## monoclinic SbVS4 (space group C2/m)
r2SCAN+D3(BJ) results
avg. interlayer spacing: 5.762 Å

## monoclinic HfTa2SnSe8 (space group P2/m)
r2SCAN+D3(BJ) results
avg. interlayer spacing: 6.135 Å

## monoclinic ScBiSb2Se6 (space group Cm)
HSE06+D3 results
avg. interlayer spacing: 9.719 Å

## monoclinic CaTlI3 (space group P21/m)
r2SCAN+rVV10 results
avg. interlayer spacing: 7.052 Å

## monoclinic Bi5SbSe2Te7 (space group Cm)
HSE06+D3 results
avg. interlayer spacing: 10.27 Å

## monoclinic Hf3ZrSeTe7 (space group Cm)
r2SCAN+D3(BJ) results
avg. interlayer spacing: 6.716 Å